Compound  Space group  Case  Method  Remark  Result
hcp-Ru(0001)/Os2Al3-type-Ru2Al3(110) interface  -  bottom layer named first, 15:3 surface-cell coincidence, residual strain ≤ 1.8%, close-packed rows at 25° to those of the preceding crystal  LAK + Landauer transport  the same calculation in r2SCAN missed its lab check on sharp joins of pure metals; an idealized interface  RA product 1.99 fΩ m²; average reflection probability R for electrons incident from the lower Ru side 82.0 %; ⟨R⟩ from the top Ru2Al3 side 40.3 %; ballistic Landauer conductance per unit area 0.3068 ×10¹⁵ S/m²
monoclinic HfO2  P21/c  Nb on Hf's site next to a vacancy of O, on the O site with 4 Hf neighbours at a mean 2.20 Å, net spin 1 μB at charge 0 and 2 μB at charge -1  r2SCAN + one-dimensional multiphonon theory with HSE06 coupling  such values missed their lab check badly, and real capture can be far faster  direct nonradiative multiphonon electron capture cross section at T = 300 K, initial charge state 0 4.5e-16 cm²